intermediate in the aqueous oxidation of the Ge-Ge bond of Ge(GeH3)(OH)2-GeH3 (a cluster model of germanium) by H2SO5, 3 further explicit waters, etchant at 1 mol/L, its parts already together, multistep oxidation; at this point: adduct
functional: B3LYP-D4/C-PCM
distance between the central Ge and the leaving Ge: 2.448 Å

third transition state in the aqueous cleavage of the Ge-Ge bond of Ge(OH)-Ge at a corner of a ten-atom cage cut from germanium and capped with H, as on a (111) face (a cluster model of germanium) by water, 3 further explicit waters, in pure water, associative path; at this point: H transfer
functional: B3LYP-D4/C-PCM
distance between the central Ge and the leaving Ge: 4.142 Å
magnitude of the imaginary wavenumber: 607 cm^-1

the intermediate in the aqueous oxidation of the Ge-Ge bond of GeH-Ge at a corner of a ten-atom cage cut from germanium and capped with H, as on a (111) face (a cluster model of germanium) by HO2⁻, 3 further explicit waters, etchant at 1 mol/L, multistep oxidation; at this point: with the bond whole
functional: B3LYP-D4/C-PCM
distance between the central Ge and the leaving Ge: 2.585 Å

the second transition state in the aqueous cleavage of the Ge-Ge bond of GeH2(GeH3)-GeH3 (a cluster model of germanium) by OH⁻, no further explicit waters, etchant at 1 mol/L, associative path; at this point: Ge-Ge breaks
functional: B3LYP-D4/C-PCM
distance between the central Ge and the leaving Ge: 2.802 Å
magnitude of the imaginary wavenumber: 92 cm^-1

the first transition state in the aqueous cleavage of the Ge-Ge bond of GeH(OH)2-GeH3 (a cluster model of germanium) by water (helped by H3PO4), 3 further explicit waters, etchant at 1 mol/L, direct path with no adduct; at this point: Ge-O forms, Ge-Ge breaks and H transfer
functional: B3LYP-D4/C-PCM
distance between the central Ge and the leaving Ge: 3.337 Å
magnitude of the imaginary wavenumber: 78 cm^-1
incipient Ge–O bond length: 1.813 Å
angle between the forming bond and the leaving-group bond: 169 deg

first transition state in the aqueous oxidation of the Ge-Ge bond of Ge(OH)2F-GeH3 (a cluster model of germanium) by HO2⁻, 3 further explicit waters, etchant at 1 mol/L, multistep oxidation; at this point: Ge-O forms
functional: B3LYP-D4/C-PCM
distance between the central Ge and the leaving Ge: 2.439 Å
magnitude of the imaginary wavenumber: 30 cm^-1
incipient Ge–O bond length: 2.975 Å
angle between the forming bond and the leaving-group bond: 78 deg

transition state in the aqueous oxidation of the Ge-Ge bond of GeH(GeH3)2-GeH3 (a cluster model of germanium) by peracetic acid with HF, 3 further explicit waters, etchant at 1 mol/L, its parts already together, one-step oxidation; at this point: 2 Ge-O bonds form, Ge-Ge breaks, O-O breaks and H transfer
functional: B3LYP-D4/C-PCM
distance between the central Ge and the leaving Ge: 2.573 Å
magnitude of the imaginary wavenumber: 508 cm^-1
incipient Ge–O bond length: 2.414 Å
angle between the forming bond and the leaving-group bond: 60 deg

the third transition state in the aqueous cleavage of the Ge-Ge bond of Ge(GeH3)(OH)2-GeH3 (a cluster model of germanium) by OH⁻, 1 further explicit water, etchant at 1 mol/L, associative path; at this point: H transfer
functional: B3LYP-D4/C-PCM
distance between the central Ge and the leaving Ge: 4.115 Å
magnitude of the imaginary wavenumber: 1366 cm^-1

second transition state in the aqueous cleavage of the Ge-Ge bond of Ge(GeH3)3-GeH3 (a cluster model of germanium) by water (helped by NH3), 3 further explicit waters, etchant at 1 mol/L, direct path with no adduct; at this point: H transfer
functional: B3LYP-D4/C-PCM
distance between the central Ge and the leaving Ge: 4.080 Å
magnitude of the imaginary wavenumber: 1357 cm^-1